DFT results

Crystal  Symmetry  System  Functional  Remark  Result
4H-SiC  P63mc  Cl on C's site next to N on C's site, 4H polytype, charge -1, spin 1/2, on the hexagonal site of C and the hexagonal site of C, about C1 symmetry, nucleus: C with 4 Si at 1.88 to 1.89 Å, 4.42 Å from the atom with the most spin  DD-PBE0 on HSE06 geometries  -  A_iso(¹³C) 23.9 MHz; axial component b of the carbon-13 hyperfine tensor (A∥ = a + 2b) 1.43 MHz; Voronoi atomic spin population ρ 0.016 electrons
diamond (carbon)  -  B_C–O_C center, charge -2, spin 1/2, about C1 symmetry, nucleus: C with 3 C at 1.47 to 1.49 Å, with the most spin  hybrid DFT (HSE06)  -  A_iso(¹³C) 187 MHz; axial component b of the carbon-13 hyperfine tensor (A∥ = a + 2b) 68.2 MHz; Voronoi atomic spin population ρ 0.574 electrons; N_s↑ − N_s↓ in the atom's PAW sphere 0.038 electrons; p-orbital spin population in the atom's PAW sphere 0.372 electrons
alpha-alumina  -  C_O–Si_Al center, charge +1, spin 1, about C1 symmetry, nucleus: C with 1 Si at 1.83 Å and 3 Al at 2.00 to 2.18 Å, part of the defect and with the most spin  r²SCAN on HSE06 geometries  in a test radical the isotropic part was over 25% off the all-electron value  A_iso(¹³C) 84.6 MHz; axial component b of the carbon-13 hyperfine tensor (A∥ = a + 2b) -35.5 MHz
monoclinic hafnium oxide  -  C_O–Zr_Hf center, charge -1, spin 1/2, on the O site with 4 Hf at a mean 2.20 Å, about C1 symmetry, nucleus: C with 3 Hf at 2.15 to 2.27 Å and 1 Zr at 2.18 Å, part of the defect and with the most spin  r²SCAN on HSE06 geometries  this charge is never the stable one; in a test radical the isotropic part was over 25% off the all-electron value  A_iso(¹³C) 71.5 MHz; axial component b of the carbon-13 hyperfine tensor (A∥ = a + 2b) 60.0 MHz